DFT results

| Formula | Symmetry | System | Method | Result |
|---|---|---|---|---|
| W₂TiMoS₈ | P3m1 | -1.6% (0001) biaxial strain | BEEF-vdW | ΔE vs. the undeformed cell 8.005 meV per atom; direction-averaged in-plane stress σip (positive for tension) -4.002 GPa |
| PtAu5 | P-62m | -3% uniaxial strain along [1-100], other dimensions held | EAM (force field) | ΔE vs. the undeformed cell 11.83 meV per atom; applied uniaxial stress (σ > 0 for tension) -7.474 GPa |